Within HISS, the (110) surface plane of Ag$_2$PbBr$_4$ (space group #12) (12.7 Å film) is found to have an ionization potential of 7.5 eV. The (110) surface of SrCaSn (space group F-43m) (8.2 Å film) was studied in SCAN, where its ionization potential equals 3.4 eV. Within r²SCAN, the (100) surface of NaLiSeO4 (space group I-4) (7.9 Å film) is found to have an ionization potential of 7.9 eV. The (11$\bar{2}$0) surface plane of LaAuZnAs$_2$ (space group #156) (6.5 Å film) was studied in vdW-DF2, where its ionization potential equals 4.2 eV. Within HSE, the (100) surface of AuGaSe2 (space group Pna21) (10.1 Å film) is found to have an ionization potential of 5.9 eV. The (010) surface plane of Ta$_2$VO$_6$ (space group #12) (3.7 Å film) was studied in r2SCAN+rVV10, where its ionization potential equals 3.7 eV. A film, in (110) orientation, of BaPdTe (about 11 Å thick (on the ordered crystal's own axes), with Ca for the outermost Ba) was studied in HSE, where its ionization potential equals 4.4 eV. Within r²SCAN, the (10-11) surface of BaCaBiBr (space group R-3m) (4.5 Å film) is found to have an ionization potential of 4.4 eV. A sheet of CuF3 (space group C2/m) (1 layer) was studied in HSE06+D3, where its ionization potential equals 11.8 eV. The (010) surface plane of Pb$_5$STe$_4$ (space group #12) (9.0 Å film) was studied in BEEF-vdW, where its ionization potential equals 4.8 eV. Within HSE, the (101) surface of LaAuO (space group P4/nmm) (14.1 Å film) is found to have an ionization potential of 4.2 eV. Within r2SCAN+D3(BJ), the (11$\bar{2}$0) surface plane of Mg$_2$PbS$_3$ (space group #164) (7.6 Å film) is found to have an ionization potential of 5.1 eV.